ScGe2F7 (space group C2, #5)
functional: r2SCAN+D4
density: 3.58 g/cm³
energy above competing phases: 17 meV/atom

TiNa2Br6 (space group P-31m, #162)
functional: r2SCAN+rVV10
net moment: 0.00 μB per atom

SnS (tin monosulfide) (space group P213, #198)
functional: r2SCAN
density: 4.53 g/cm³
energy above competing phases: 38 meV/atom
cohesive energy: 3.56 eV/atom
experiment: SnS (Pnma): cohesive energy = 682 kJ/mol (heats of formation); SnS (orthorhombic, Pnma): density = 5.08 g/cm³

Mg4BaP (space group Cmmm, #65)
functional: r2SCAN
calculated band gap: 0.00 eV

PON (space group Pna21)
functional: HSE06
calculated band gap: 6.65 eV

TlF (thallium fluoride) (space group F-43m, #216)
functional: HSE06
calculated least direct gap: 3.82 eV

ZnNd (space group Pm-3m, #221)
functional: PET-OMat, Reuss's bound at 300 K (on a structure that the potential relaxed and DFT didn't)
Reuss bulk modulus at 300 K by a learned potential: 49 GPa

NiBaO2 (space group Cmcm, #63)
functional: r2SCAN+U+rVV10
density: 6.13 g/cm³
energy above competing phases: 32 meV/atom

Ir2LaGe2 (space group I4/mmm, #139), element: Ge
functional: r2SCAN, harmonic
root-mean-square displacement of Ge along one axis at 298 K by r2SCAN: 0.069 Å

Hg3SbF6 (space group P-31m, #162)
functional: r2SCAN+rVV10
density: 8.48 g/cm³
cohesive energy: 2.88 eV/atom
states at Fermi level: 0.082 per eV per atom

RhMg2Sb (space group Fm-3m, #225)
functional: r2SCAN
volume: 18.3 Å³ per atom

ZnBe4S5 (space group P21)
functional: derived from HSE06 and from r2SCAN's bands fitted to HSE06's (with spin-orbit coupling)
calculated band gap with spin-orbit coupling: 4.76 eV

Ge2Se3Cl2 (space group Amm2, #38)
functional: rev-vdW-DF2
energy of formation: -0.51 eV per atom

ZnGa2Se4 (space group P-42c)
functional: r2SCAN
density: 5.10 g/cm³
energy above competing phases: -22 meV/atom
cohesive energy: 3.23 eV/atom
experiment: ZnGa2Se4 (I-4): density = 5.1 g/cm³

Mg2Pt2Al (space group I4/mmm)
functional: r2SCAN
energy of formation: -0.81 eV per atom

LiSi2N3 (space group Cmc21, #36)
functional: rev-vdW-DF2
volume: 9.8 Å³ per atom